The band of the O-H stretch of weakly hydrogen-bonded OH bonded to Si (the 3rd highest in wavenumber of 3 such; one mode per cell) at the reacting site after the step Hf-O-H* + ZrCl4 → Hf-O-ZrCl3* + HCl (earlier: HfCl4 binds at O-H and loses Cl as HCl, then H2O replaces the grafted group's Cl with OH, releasing HCl (three times)) on α-cristobalite SiO₂(101) surface with 4.9 single silanol groups per nm² (cell area 1.6 nm²) was studied in r2SCAN+rVV10 (remark: such values missed their lab check in r2SCAN+rVV10; the product may have lower forms), where its harmonic wavenumber equals 3634 cm-1 and its harmonic wavenumber with D in place of H equals 2646 cm-1.